{"formula": "Ni(C2H8N2)(C2O4)", "sg": "C2/m", "xc": "r2SCAN+rVV10", "E_exf [meV Å⁻²]": 32.9, "energy of exfoliation [meV/atom]": 66, "single-layer ionisation potential [eV]": 5.59, "electron affinity of the monolayer [eV]": 2.74, "vertical distance between the top and bottom atoms of a layer [Å]": 2.69}
{"formula": "triclinic C₂H₂CuN₃", "sg": "P-1", "xc": "r2SCAN+rVV10", "E_exf [meV Å⁻²]": 20.9, "energy of exfoliation [meV/atom]": 36, "single-layer ionisation potential [eV]": 4.25, "electron affinity of the monolayer [eV]": 1.82}
{"formula": "orthorhombic NaH₂SeI", "sg": "Pmma", "xc": "r2SCAN+rVV10", "E_exf [meV Å⁻²]": 18.7, "energy of exfoliation [meV/atom]": 67, "single-layer ionisation potential [eV]": 5.55}
{"formula": "monoclinic PdVTe₄", "sg": "Cm", "xc": "r2SCAN+rVV10", "E_exf [meV Å⁻²]": 24.5, "energy of exfoliation [meV/atom]": 101, "monolayer DOS at E_F [per eV per atom]": 0.22, "band overlap energy of an isolated layer [eV]": 0.63, "work function difference ΔΦ between the two faces of the monolayer [eV]": 0.11}
{"formula": "rhombohedral La₄As₃", "sg": "R-3m", "xc": "r2SCAN+rVV10", "E_exf [meV Å⁻²]": 74.4, "energy of exfoliation [meV/atom]": 173, "exfoliation energy from a more stable stacking [meV Å⁻²]": 76.7, "monolayer DOS at E_F [per eV per atom]": 1.10, "monolayer WF [eV]": 3.52}
{"formula": "orthorhombic CuTeSe", "sg": "Pnma", "xc": "r2SCAN+rVV10", "E_exf [meV Å⁻²]": 34.5, "energy of exfoliation [meV/atom]": 109, "monolayer DOS at E_F [per eV per atom]": 0.47, "monolayer WF [eV]": 4.61, "vertical distance between the top and bottom atoms of a layer [Å]": 4.98}
{"formula": "tetragonal VWSb", "sg": "I4/mmm", "xc": "r2SCAN+rVV10", "E_exf [meV Å⁻²]": 34.0, "energy of exfoliation [meV/atom]": 58, "exfoliation energy from a more stable stacking [meV Å⁻²]": 42.8, "monolayer DOS at E_F [per eV per atom]": 0.43, "monolayer WF [eV]": 4.64}
{"formula": "tetragonal SrNbP", "sg": "P4/nmm", "xc": "r2SCAN+rVV10", "E_exf [meV Å⁻²]": 57.5, "energy of exfoliation [meV/atom]": 147, "monolayer DOS at E_F [per eV per atom]": 0.35, "monolayer WF [eV]": 3.25, "M_tot (monolayer) [μB per formula unit]": 0.49}
{"formula": "monoclinic MnTiS₄", "sg": "P2/m", "xc": "r2SCAN+rVV10", "E_exf [meV Å⁻²]": 20.6, "energy of exfoliation [meV/atom]": 67, "single-layer ionisation potential [eV]": 5.94, "electron affinity of the monolayer [eV]": 5.66}
{"formula": "monoclinic Pd₂IrSe₆", "sg": "C2/m", "xc": "r2SCAN+rVV10", "E_exf [meV Å⁻²]": 40.9, "energy of exfoliation [meV/atom]": 164, "monolayer DOS at E_F [per eV per atom]": 0.49, "monolayer WF [eV]": 5.68, "vertical distance between the top and bottom atoms of a layer [Å]": 2.74}
{"formula": "orthorhombic Co₂Se₂BrCl", "sg": "Pmm2", "xc": "r2SCAN+rVV10", "E_exf [meV Å⁻²]": 18.3, "energy of exfoliation [meV/atom]": 49, "monolayer DOS at E_F [per eV per atom]": 0.15, "band overlap energy of an isolated layer [eV]": 0.25, "work function difference ΔΦ between the two faces of the monolayer [eV]": 0.42}
{"formula": "InRhCl6", "sg": "C2", "xc": "r2SCAN+rVV10", "E_exf [meV Å⁻²]": 12.5, "energy of exfoliation [meV/atom]": 52, "single-layer ionisation potential [eV]": 7.36, "electron affinity of the monolayer [eV]": 4.90}
{"formula": "triclinic Sr(HSeO₃)₂", "sg": "P-1", "xc": "r2SCAN+rVV10", "E_exf [meV Å⁻²]": 34.3, "energy of exfoliation [meV/atom]": 64, "single-layer ionisation potential [eV]": 5.68, "electron affinity of the monolayer [eV]": 0.77, "vertical distance between the top and bottom atoms of a layer [Å]": 8.25}
{"formula": "LiTl2CuSe2", "sg": "Ibam", "xc": "r2SCAN+rVV10", "E_exf [meV Å⁻²]": 25.8, "energy of exfoliation [meV/atom]": 72, "single-layer ionisation potential [eV]": 3.69}
{"formula": "monoclinic SiSe₂", "sg": "P2₁/c", "xc": "r2SCAN+rVV10", "E_exf [meV Å⁻²]": 15.8, "energy of exfoliation [meV/atom]": 69, "single-layer ionisation potential [eV]": 6.11, "electron affinity of the monolayer [eV]": 3.13, "vertical distance between the top and bottom atoms of a layer [Å]": 6.09}
{"formula": "monoclinic AsSe₂", "sg": "C2/m", "xc": "r2SCAN+rVV10", "E_exf [meV Å⁻²]": 19.7, "energy of exfoliation [meV/atom]": 99, "exfoliation energy of the unrelaxed monolayer [meV Å⁻²]": 24.7, "single-layer ionisation potential [eV]": 5.17}
{"formula": "InBi", "sg": "P4/nmm", "xc": "r2SCAN+rVV10", "E_exf [meV Å⁻²]": 33.1, "energy of exfoliation [meV/atom]": 196, "exfoliation energy of the unrelaxed monolayer [meV Å⁻²]": 40.5, "monolayer DOS at E_F [per eV per atom]": 0.36, "monolayer WF [eV]": 4.22}
{"formula": "EuIF", "sg": "P4/nmm", "xc": "r2SCAN+rVV10", "E_exf [meV Å⁻²]": 16.2, "energy of exfoliation [meV/atom]": 48, "single-layer ionisation potential [eV]": 3.81}
{"formula": "TaNbCSe2", "sg": "P3m1", "xc": "r2SCAN+rVV10", "E_exf [meV Å⁻²]": 25.5, "energy of exfoliation [meV/atom]": 49, "monolayer DOS at E_F [per eV per atom]": 0.17, "work function difference ΔΦ between the two faces of the monolayer [eV]": 0.17, "vertical distance between the top and bottom atoms of a layer [Å]": 5.87}
{"formula": "monoclinic BaSr₃Ir", "sg": "P2₁", "xc": "r2SCAN+rVV10", "E_exf [meV Å⁻²]": 41.1, "energy of exfoliation [meV/atom]": 215, "monolayer DOS at E_F [per eV per atom]": 0.69, "monolayer WF [eV]": 2.48, "vertical distance between the top and bottom atoms of a layer [Å]": 6.64}
{"formula": "rhombohedral Mn₃GeCl₈", "sg": "R-3m", "xc": "r2SCAN+U+rVV10", "E_exf [meV Å⁻²]": 12.1, "energy of exfoliation [meV/atom]": 49, "single-layer ionisation potential [eV]": 6.92, "electron affinity of the monolayer [eV]": 3.23}
{"formula": "triclinic ReTe₂", "sg": "P-1", "xc": "r2SCAN+rVV10", "E_exf [meV Å⁻²]": 20.7, "energy of exfoliation [meV/atom]": 76, "single-layer ionisation potential [eV]": 4.81}
{"formula": "trigonal BaTi₈S₁₆", "sg": "P-3m1", "xc": "r2SCAN+rVV10", "E_exf [meV Å⁻²]": 23.5, "energy of exfoliation [meV/atom]": 38, "monolayer DOS at E_F [per eV per atom]": 0.45, "monolayer WF [eV]": 5.59, "vertical distance between the top and bottom atoms of a layer [Å]": 10.52}
{"formula": "monoclinic BiAsO₃", "sg": "P2₁/c", "xc": "r2SCAN+rVV10", "E_exf [meV Å⁻²]": 35.7, "energy of exfoliation [meV/atom]": 87, "exfoliation energy of the unrelaxed monolayer [meV Å⁻²]": 47.3}
{"formula": "CaSb2Te4", "sg": "R-3m", "xc": "r2SCAN+rVV10", "E_exf [meV Å⁻²]": 18.9, "energy of exfoliation [meV/atom]": 44, "single-layer ionisation potential [eV]": 5.28}
{"formula": "orthorhombic PtVTe₅", "sg": "Cmcm", "xc": "r2SCAN+rVV10", "E_exf [meV Å⁻²]": 23.2, "energy of exfoliation [meV/atom]": 95, "monolayer DOS at E_F [per eV per atom]": 0.36, "monolayer WF [eV]": 4.97, "M_tot (monolayer) [μB per formula unit]": 0.37}
{"formula": "triclinic YVSeS₃", "sg": "P-1", "xc": "r2SCAN+rVV10", "E_exf [meV Å⁻²]": 16.2, "energy of exfoliation [meV/atom]": 58, "single-layer ionisation potential [eV]": 6.68, "electron affinity of the monolayer [eV]": 5.25}
{"formula": "monoclinic Au₂P₂Se₆", "sg": "C2/m", "xc": "r2SCAN+rVV10", "E_exf [meV Å⁻²]": 16.6, "energy of exfoliation [meV/atom]": 60, "monolayer WF [eV]": 5.14, "vertical distance between the top and bottom atoms of a layer [Å]": 3.78, "repeat distance per layer in the bulk [Å]": 6.80}
{"formula": "monoclinic Sn₂PoSe₆", "sg": "C2/m", "xc": "r2SCAN+rVV10", "E_exf [meV Å⁻²]": 16.6, "energy of exfoliation [meV/atom]": 73, "exfoliation energy from a more stable stacking [meV Å⁻²]": 16.9}
{"formula": "monoclinic NaPdCl₄", "sg": "P2₁/c", "xc": "r2SCAN+rVV10", "E_exf [meV Å⁻²]": 13.7, "energy of exfoliation [meV/atom]": 57, "single-layer ionisation potential [eV]": 7.30, "electron affinity of the monolayer [eV]": 6.28}
{"formula": "trigonal Ge₅As₂Te₈", "sg": "P-3m1", "xc": "r2SCAN+rVV10", "E_exf [meV Å⁻²]": 21.7, "energy of exfoliation [meV/atom]": 22, "single-layer ionisation potential [eV]": 4.40}
{"formula": "trigonal CaTi₈S₁₆", "sg": "P-3m1", "xc": "r2SCAN+rVV10", "E_exf [meV Å⁻²]": 23.8, "energy of exfoliation [meV/atom]": 38, "monolayer DOS at E_F [per eV per atom]": 0.45, "monolayer WF [eV]": 5.60, "vertical distance between the top and bottom atoms of a layer [Å]": 9.65}